DFT results

1. orthorhombic ZrTi2MoZn2 (space group Cmmm), under uniaxial strain of -3% in the [001] direction: r2SCAN+SOC computed E_g 0.00 eV
2. monoclinic Co2Pt3Pd2 (space group C2/m), antiferromagnetic order between adjacent (010) planes: r²SCAN (remark: doubtful: the cell isn't fully relaxed) computed E_g 0.00 eV
3. cubic KPN2 (space group Fd-3m): LDA computed E_g 2.28 eV
4. PdNiPtSi2 (space group Pmc21), +2.4% biaxial strain in the (100) plane, other dimensions held: HSE12s+SOC computed E_g 0.00 eV